At the r2SCAN+rVV10 level, C<sub>10</sub>H<sub>4</sub>N<sub>2</sub>S<sub>4</sub> (P2<sub>1</sub>/c, no. 14) shows a distance to the next valence band of 0.00 eV.

At the r2SCAN+rVV10 shifted to the HSE06 gap level, FrMg4Sb3 (P4/mmm) shows a refractive index at 589 nm (across c) of 3.35 and a refractive index at 589 nm (along c) of 3.36.

According to r2SCAN, BaPdAuSn<sub>2</sub> (P4/nmm, no. 129) has a quadrupole coupling size (Pd) of 10.6 MHz and a highest NQR line (Pd) of 3.17 MHz.

At the r2SCAN with spin–orbit coupling level, La<sub>3</sub>Si<sub>2</sub>O<sub>8</sub>F (C2/c, no. 15) shows a valence spin splitting of 0.00 meV, a valence spin splitting coefficient α of 0.00 eV Å, a conduction spin splitting of 0.00 meV and a conduction spin splitting coefficient α of 0.00 eV Å.

According to r2SCAN, YSc2In9 (P4/mmm) has an electrons per atom (filled shells, In 5p) of 2.0 and a band centre from the Fermi level (filled shells, In 5p) of -3.40 eV.

According to r2SCAN+rVV10, Ba<sub>2</sub>SrIn<sub>2</sub>As<sub>4</sub> (C2/m, no. 12) has an elastic constant (C46) of 0.3 GPa.

According to r2SCAN, LaY2Pd9 (R-3m) has a formation energy of -0.76 eV/atom.

According to r2SCAN, Sc8Ge3PSe4 (R-3m) (remark: metallic, and in good metals electrons carry most of the heat) has a bulk over shear modulus of 1.49, a longitudinal sound speed of 5.83 km/s, a transverse sound speed of 3.47 km/s, a mean sound speed of 3.84 km/s, a Debye temperature of 418 K and a minimum lattice thermal conductivity of 0.95 W/(m K).